With DFT (PBE), we obtain for a substitutional tin dopant in rhombohedral bismuth (6.25% Sn) an a-axis lattice constant of 4.552 Å, a unit cell dimension c of 12.16 Å, a ⟨d⟩ from the doped site to its 3 NNs of 3.060 Å and a volumetric strain based on volume per atom of -1.247 %. With DFT (PBE), we obtain for carbon replacing nitrogen (next to 3 Nb and 3 Ta) in N6Nb2TaV3 in P-6m2 (5.56% C) an a-axis lattice constant of 2.872 Å, a unit cell dimension c of 16.60 Å, a ⟨d⟩ from the doped site to its 6 NNs of 2.207 Å and a volumetric strain based on volume per atom of 0.279 %.